Computed values

With PBEsol on rescaled r2SCAN geometries, we obtain for the Mg_Mo + N_i defect complex in Mo in No. 229 (cell with 108 lattice sites, defect–defect distance 3.51 Å, 2 bridging host atoms, N 6-fold coordinated to Mo) (remark: not checked against measurements; the interaction reaches far, so further shells and periodic images may matter) a binding energy of the complex (positive if association is favoured) of 0.247 eV. Calculations on the reaction H2* → 2 H* on Co/Si-terminated CoSi(100) precovered with 13.7 Si per nm² (supercell area of 1.17 nm²) with optB88-vdW//rev-vdW-DF2 (remark: the same calculation in rev-vdW-DF2 missed its lab check on clean surfaces' barriers) yield an intrinsic activation energy of the surface step, from the adsorbed reactant of 0.71 eV, an activation barrier for the back reaction starting from separately adsorbed products of 1.67 eV and an E$_{TS}$ − E(gas-phase reactant) of 0.63 eV. With ωB97M-V//ωB97X-D3(BJ), we obtain for the gas-phase dissociation S(OEt)2⁺ → S(OEt)⁺ + OEt (remark: not checked against measurements; a structure keeps a stray imaginary mode) an energy of dissociation at 0 K of 3.47 eV. With rev-vdW-DF2, we obtain for an ordered monolayer of the phosphonic acid C11H23O3P (R-PO(OH)2 → RPO3H* + H*, R = undec-10-enyl, H* on a surface anion) on bare anatase TiO2(101) (3.45 molecules per nm², 2 per cell) (remark: not checked against measurements) a SAM formation energy per molecule vs the unfunctionalized surface and gas-phase precursor (negative if exothermic) of -2.91 eV and a grafting energy per unit area from the vapour onto the ungrafted surface (negative = favourable) of -10.0 eV/nm². Calculations on H in an interstitial position in ZnSe (N↑ − N↓ equivalent to 0 μB at q = +1 and 1 μB at q = 0) with HSE06 hybrid DFT (remark: a lower electronic state was found; one charge is never the lowest (negative U); one vibration describes it poorly; from an extrapolated curve; such barriers missed their lab check, and real ones can be far lower) yield a classical thermal barrier for electron capture from the 1D configuration-coordinate model, starting charge state +1 of 0.40 eV. With DD-RSH-CAM, we obtain for Ce on the C site in Si$_2$CN$_4$ in No. 41 (remark: this charge state isn't settled) a shortest Ce–N bond length, q = 0 of 1.90 Å, a Δr(Ce) from the lattice site, q = 0 of 1.53 Å, a shortest Ce–N bond length, q = -1 of 2.04 Å, a Δr(Ce) from the lattice site, q = -1 of 1.71 Å, a shortest Ce–N bond length, q = -2 of 2.09 Å and a Δr(Ce) from the lattice site, q = -2 of 1.78 Å. With rev-vdW-DF2, we obtain for the reaction CH3C(CH2)CH2* → tmm* + H* on Hf/N-terminated HfN(100) (tmm: trimethylenemethane) (remark: this method missed its lab check) an intrinsic activation energy of the surface step, from the adsorbed reactant of 1.32 eV. With binary-encounter-Bethe (BEB) theory on G0W0 levels//ωB97X-D3(BJ), we obtain for gaseous HfCl2(NMe2)2 (name: dichlorobis(dimethylamido)hafnium) (remark: not checked against measurements) a Maxwellian electron-impact ionization rate coefficient at T$_e$ = 2 eV of 7.6e-16 m³/s, a Maxwellian electron-impact ionization rate coefficient at T$_e$ = 3 eV of 6.1e-15 m³/s, a Maxwellian electron-impact ionization rate coefficient at T$_e$ = 5 eV of 3.9e-14 m³/s and a Maxwellian electron-impact ionization rate coefficient at T$_e$ = 10 eV of 2e-13 m³/s. Calculations on GaN:Sb (P63mc, [Sb] = 1.2×10²¹ cm⁻³, 2.78% of N sites) (neutral dopants on a regular lattice, r2SCAN cell of the dopant-free crystal, SOC off) with LAK on r2SCAN geometries (remark: not checked against measurements) yield an rms electron–impurity matrix element times supercell volume at momentum transfer 0.61 Å⁻¹, 1.21 eV from the band edge of 62 eV Å³. With r2SCAN+rVV10, we obtain for the etch step (*N)2Si(OH)2 + H2O(g) + H2O(g) → (*N)Si(OH)3 + *NH + H2O(g) (H2O breaking the Si-N back bond, with a second H2O as the proton's relay; once the site has reacted with 1 H2O; the site also has a dative bond to *NH2) on β-Si$_3$N$_4$(0001) slab capped with 6.0 OH/nm² and 6.0 NH/nm² (cell area 1.50 nm²) (remark: not checked against measurements; a better way to the gas may need less; includes the relief of any strain from the step before; the surface is metastable, as it has a lower form) an E$_{des}$ of the gaseous product of 0.49 eV. Calculations on perovskite SrTiO$_3$:Ca,Hf (4 Ca_Sr + 4 Hf_Ti per 8 f.u.) (one special quasirandom structure, stress-free, space group P1, pseudo-cubic axes ordered a ≤ b ≤ c) with r2SCAN+rVV10 (remark: not checked against measurements; the perovskite cell's tilts and polarity may come from its cation order; the cell is polar, so this may be a frozen ferroelectric's response; omits the quantum motion that keeps real SrTiO3 non-polar; includes local shifts around the defects) yield an ionic polarisation using formal charges of 8.5 μC/cm2. Calculations on Ni(dmap)2 adsorbed on Al/Ni-terminated NiAl(110) precovered with 1.8 dmap per nm² (1.64 nm² cell, dmap: 1-dimethylamino-2-propoxide) with RPBE//rev-vdW-DF2 (remark: the same calculation in rev-vdW-DF2 missed its lab check on clean surfaces; the search may have missed a lower arrangement of the layer) yield an adsorption energy E$_{ads}$ (negative = bound) of 0.56 eV. Calculations on a Zn atom (bonded to 4 O; 2.23 Å from the defect) at an O vacancy with one H 4.2 Å away (charge -1; as H on metal; the missing O was bonded to 2 In, 1 Ga and 1 Zn; the metals nearest to the vacant site are In at 1.6 Å, In at 2.0 Å, Zn at 2.2 Å, Ga at 3.3 Å and Ga at 3.4 Å) in amorphous InGaZnO4 with LAK on r2SCAN geometries (remark: such values missed their lab check; a learned potential made the glass; metals trap two of the electrons, and in HSE06 such forms are almost never as stable as charge +1; the sign means little, as η is near 1) yield a C_Q (e²qQ/h) of ⁶⁷Zn of 30.8 MHz. With HSE06 hybrid DFT, we obtain for the Ga-Pt pair (Ga$_{\mathrm{Si}}$–Pt$_{\mathrm{Si}}$) in Si (charge 0, spin 1/2, about Cs symmetry, nucleus: Si with 3 Si at 2.34 to 2.36 Å and 1 Ga at 2.39 Å, 4.01 Å from the atom with the most spin) (remark: the isotropic part lacks core polarization) a ²⁹Si isotropic hyperfine coupling constant of -28.7 MHz and a b(²⁹Si) (A∥ = a + 2b) of -5.68 MHz. With r2SCAN meta-GGA, we obtain for SiC in No. 216 (under [110] uniaxial compressive stress) a minimum phonon frequency over q-points commensurate with a small supercell at a compressive strain of 12% (excluding acoustic modes at Γ, imaginary given as negative) of 6.75 THz. With r2SCAN+rVV10//rev-vdW-DF2, we obtain for c-CCCH$_2$CH$_2$CH(O)CCH$_2$CH/Ir(100) (remark: the same calculation in rev-vdW-DF2 missed its lab check) an E$_{form}$ (ref. H$_2$O(g), CH$_4$(g), H$_2$(g)) of 7.12 eV. With r2SCAN meta-GGA, we obtain for Al on Zr's site next to interstitial H in HfZrO4 in Pc (net spin 1 μB at charge +1 and 0 μB at charge 0) (remark: the same atoms are lower as another defect; one charge would lose its carrier to a band; such barriers missed their lab check, and real ones can be far lower) a classical thermal barrier for electron capture from the 1D configuration-coordinate model, starting charge state +1 of 1.46 eV. Calculations on N_Te at the Cd core of the 30° Shockley partial dislocation in CdTe in No. 216 (Burgers vector 1/6⟨112⟩, line along ⟨110⟩, glide plane (111), core structure: glide set, unreconstructed, one defect per 18.5 Å of line) with r2SCAN meta-GGA (remark: this method missed its lab check in Si; includes the potential of a charged line, which depends on the cell) yield a binding energy to the dislocation in charge state -1 (positive = attractive) of 0.69 eV. Calculations on the B-N pair (B$_{\mathrm{Ge}}$–N$_{\mathrm{Ge}}$) in Ge (N↑ − N↓ equivalent to 0 μB at q = 0 and 1 μB at q = -1) with r2SCAN meta-GGA (remark: the pair isn't bound at some charges; such energies were too low in their lab check) yield a photon energy of vertical emission on electron capture at charge 0, if radiative of 0.06 eV, a vertical photoionisation energy for electron release from charge state -1 of 0.15 eV, a vertical photoluminescence energy for hole capture at charge -1 of 0.29 eV and a Franck-Condon photoionization energy for hole release from charge 0 of 0.39 eV. Calculations on a recoiling S atom in WS2 (2H polytype, bonded to 3 W, 150-atom cell at 0 K, at r2SCAN+rVV10's lattice, kicked along [-0.18 -0.82 1 0.12], 50° from pointing at a bonded neighbour, on a line that passes 0.8 Å from the W atom 3.9 Å ahead, one trajectory after a recoil of 11.9 eV) with r2SCAN molecular dynamics yield an E$_{pot}$(t = 442.15 fs) − E$_{pot}$(perfect crystal) of 9.01 eV. With PBEsol ΔSCF on HSE06 geometries, we obtain for an O atom (bonded to 1 Si at 1.60 Å and 1 Ga at 1.81 Å with an angle of 120°; 3.1 Å from the defect's centre; 0.9 Å into the amorphous SiO2 from the interface at the metal face (0001) of Al0.25Ga0.75N) at a Ga dangling bond (backed by three N) (charge 0; spin moment 1 μB; 0.5 Å into the Al0.25Ga0.75N from the interface at the metal face (0001) of Al0.25Ga0.75N) in a stack of SiO$_2$ on the polar planes of Al$_{0.25}$Ga$_{0.75}$N (remark: atoms' shifts narrowly missed their lab check; one small model of the interface) an O 1s core-level shift in the initial-state approximation, relative to the average for atoms inside the amorphous SiO$_2$ in the absence of the defect of -0.61 eV and an O 1s binding energy shift arising from final-state effects, relative to the average line inside the amorphous SiO$_2$ in the absence of the defect of -0.98 eV. Calculations on the transition state for diffusion of O into the Mo/Si-terminated tetragonal MoSi2(110) surface (9.3 O nm⁻² adsorbed layer with 5 atoms per cell, most weakly bound atom, between its lowest-energy site at depth 0 to 2.15 Å and that at depth 2.15 to 4.3 Å, other atoms of the layer left on the surface) with rev-vdW-DF2 (remark: the saddle leads to a state with a displaced host atom) yield an O vibrational frequency (lower of two transverse modes, frozen lattice) of 445 1/cm and an O local vibrational mode (LVM) frequency, higher of two normal to the migration path, host frozen of 688 1/cm. Calculations on the reaction Ru(Me-amd)2(CO)2* → Ru(Me-amd)(CO)2* + Me-amd* on Ru(10-15) precovered with 23.6 B per nm² (1.69 nm² cell, Me-amd: N,N'-dimethylacetamidinate) with optB88-vdW//rev-vdW-DF2 (remark: this method puts whole depositions too far uphill; the search may have missed a lower arrangement of the layer) yield an energy of reaction with all species adsorbed separately of -4.09 eV. Calculations on a single zirconium atom on the (100) face of tantalum with transition-state theory on RPBE with r2SCAN+rVV10's prefactor (remark: the same calculation in r2SCAN+rVV10 missed its lab check on barriers; functionals disagree on its spin) yield a jump rate per path along the easiest diffusion direction at 25 °C of 40000 s⁻¹, a jump rate per path along the easiest diffusion direction at 100 °C of 1.5e+06 s⁻¹, a jump rate per path along the easiest diffusion direction at 250 °C of 9.1e+07 s⁻¹ and a jump rate per path along the easiest diffusion direction at 400 °C of 9e+08 s⁻¹.